Simulation summary

Calculations on willemite-II Si3N4 (space group I-43d) (-1% uniaxial strain along [001]) with DFT (PBE) yield an energy relative to the unstrained cell of 0.756 meV/atom and a uniaxial stress, positive in tension of -2.404 GPa.
Calculations on GaBiO3 (space group R-3c) with MACE-MPA-0 (machine-learned potential) yield a volume of 12.1 Å³ per atom.